Simulation summary

When a Zn atom (bonded to 4 O; 3.39 Å from the defect) at an O vacancy (charge +2; the missing O was bonded to 1 In, 1 Ga and 1 Zn; nearest metals Zn at 2.0 Å, In at 2.3 Å, Ga at 2.5 Å, Zn at 3.1 Å and In at 3.3 Å) in amorphous InGaZnO4 generated with a cooling rate of 270 K/ps is calculated with HSE06 on r2SCAN geometries (remark: such values missed their lab check; a learned potential made the glass; the sign means little, as η is near 1), the quadrupole coupling C_Q of ⁶⁷Zn is -35.4 MHz.

We ran HSE06 on r2SCAN geometries on a Zn atom (bonded to 5 O at 1.94 to 2.47 Å) in a-In-Zn-O (cation ratio In:Zn = 1:3) (melt-quench model no. 3, without defects) (remark: such values missed their lab check; a learned potential made the glass) and found that its quadrupole coupling C_Q of ⁶⁷Zn is -16.1 MHz.